Task: estimate the r²SCAN+D3(BJ) result for TaPd₃TeSe₇ (space group Pm) (uniaxial strain ε = +1.2% along [001]).
Answer: density of states within about 0.4 eV of the Fermi energy 0.364 states/eV per atom

Task: estimate the DFT-PBEsol result for NbCo6Si5 (space group Cmmm) (at 6 GPa).
Answer: density of states within about 0.4 eV of the Fermi energy 0.721 states/eV per atom

Task: estimate the DFT-PBEsol result for VSn4 (space group I-42m) (-1% uniaxial strain along [100]).
Answer: density of states within about 0.4 eV of the Fermi energy 0.626 states/eV per atom, energy difference ΔE with respect to the unstrained lattice 0.577 meV/atom and uniaxial stress (tension positive) -0.443 GPa

Task: estimate the DFT (LDA) result for Ga₄InHgSe₈ (space group P-42m) (under biaxial strain of +0.5% in the (001) plane).
Answer: density of states within about 0.4 eV of the Fermi energy 0.261 states/eV per atom

Task: estimate the DFT-PBEsol result for In₆NiCoPd₄ (space group I4/mmm).
Answer: density of states within about 0.4 eV of the Fermi energy 0.472 states/eV per atom, near-E_F spin polarization -15.48 %, isotropic shear modulus μ (Hill approximation) 40.59 GPa, Hill-averaged Young's modulus 110.9 GPa, elastic stiffness constant C11 207.0 GPa and elastic stiffness constant C12 84.41 GPa

Task: estimate the DFT (LDA) result for PdFeB₂ (space group Imma) (FM).
Answer: density of states within about 0.4 eV of the Fermi energy 0.555 states/eV per atom, near-E_F spin polarization -38.72 % and largest local magnetic moment (spin contribution) 0.761 μ_B

Q: What does DFT-PBEsol give for Pd₄Co (space group I4/m) (magnetic moments reversed on every other (001) plane)?
A: The density of states within about 0.4 eV of the Fermi energy is 1.622 states/eV per atom, the largest local magnetic moment (spin contribution) is 2.069 μ_B and the relative energy (reference: run with ferromagnetic initial moments) is 176.2 meV per Co atom.

Task: estimate the rev-vdW-DF2 result for PtSnTi₂S₈ (space group P2/m) (under biaxial strain of -0.5% in the (001) plane).
Answer: density of states within about 0.4 eV of the Fermi energy 0.254 states/eV per atom, energy difference ΔE with respect to the unstrained lattice 0.499 meV/atom and mean in-plane stress (negative in compression) -0.695 GPa

Task: estimate the DFT-PBEsol result for Pb₂SnPd₉ (space group P-3m1).
Answer: density of states within about 0.4 eV of the Fermi energy 0.456 states/eV per atom

Q: What does DFT-HSE06 give for ordered SrMg₀.₂₅Zn₀.₇₅ (space group I4/mmm)?
A: The density of states within about 0.4 eV of the Fermi energy is 0.629 states/eV per atom.

Task: estimate the DFT-PBEsol result for Ti6C3S2 (space group C2/m) (-2% biaxial strain in the (100) plane).
Answer: density of states within about 0.4 eV of the Fermi energy 0.477 states/eV per atom, energy difference ΔE with respect to the unstrained lattice 9.712 meV/atom and mean in-plane stress (negative in compression) -6.279 GPa

Q: What does DFT-PBEsol give for Ni₃Pd₂CoFe₆ (space group P4mm)?
A: The density of states within about 0.4 eV of the Fermi energy is 0.894 states/eV per atom, the near-E_F spin polarization is -49.51 % and the largest local magnetic moment (spin contribution) is 2.789 μ_B.

Task: estimate the DFT-r2SCAN result for defect pyrochlore lead metastannate (at a pressure of 2 GPa).
Answer: density of states within about 0.4 eV of the Fermi energy 0.603 states/eV per atom

Q: What does r²SCAN+rVV10 give for PtLi₃NaO₄ (space group Cm) (Cm-ordered, unlike-pair fraction 58%)?
A: The density of states within about 0.4 eV of the Fermi energy is 0.676 states/eV per atom.

Q: What does SOGGA11 give for MgZn₂Au₈ (space group C2/m)?
A: The density of states within about 0.4 eV of the Fermi energy is 0.257 states/eV per atom.

Task: estimate the DFT-HSE06 result for CrTiWC₃ (space group P3m1).
Answer: density of states within about 0.4 eV of the Fermi energy 0.336 states/eV per atom, near-E_F spin polarization 18.35 % and largest local magnetic moment (spin contribution) 0.344 μ_B

Q: What does DFT-r2SCAN give for AlAu₃SbAs (space group P2₁/m)?
A: The density of states within about 0.4 eV of the Fermi energy is 0.367 states/eV per atom.

Task: estimate the r²SCAN+SOC result for Zr5TaRu8Ga2 (space group P2/m).
Answer: density of states within about 0.4 eV of the Fermi energy 0.284 states/eV per atom

Q: What does r²SCAN+D3(BJ)-ATM+SOC give for AlAuF₅ (space group P4/n) (remark: doubtful: differences from other cells or methods may come from unequal k-meshes, smearings or other settings)?
A: The density of states within about 0.4 eV of the Fermi energy is 0.167 states/eV per atom.

Task: estimate the DFT-r2SCAN result for PtTaSi (space group Pnma) (under biaxial strain of +1.5% in the (001) plane).
Answer: density of states within about 0.4 eV of the Fermi energy 0.474 states/eV per atom, energy difference ΔE with respect to the unstrained lattice 7.311 meV/atom and mean in-plane stress (negative in compression) 5.174 GPa

Q: What does HSE06+D3(BJ) give for NbSn₂TiSe₈ (space group P3m1) (under biaxial strain of -3% in the (0001) plane)?
A: The density of states within about 0.4 eV of the Fermi energy is 0.186 states/eV per atom, the energy difference ΔE with respect to the unstrained lattice is 21.80 meV/atom and the mean in-plane stress (negative in compression) is -5.393 GPa.

Q: What does PBEsol+SOC give for Pt₄NbSe₈Te₂ (space group P3m1)?
A: The density of states within about 0.4 eV of the Fermi energy is 0.403 states/eV per atom.

Q: What does DFT-PBEsol give for CrTa₂Ba₃O₉ (space group P-3m1) (uniaxial strain ε = +2% along [0001])?
A: The density of states within about 0.4 eV of the Fermi energy is 0.137 states/eV per atom, the near-E_F spin polarization is -75.91 %, the largest local magnetic moment (spin contribution) is 2.060 μ_B, the energy difference ΔE with respect to the unstrained lattice is 3.951 meV/atom and the uniaxial stress (tension positive) is 4.856 GPa.

Task: estimate the DFT-PBEsol result for Mo₂BaO₅ (space group C2/m).
Answer: density of states within about 0.4 eV of the Fermi energy 0.360 states/eV per atom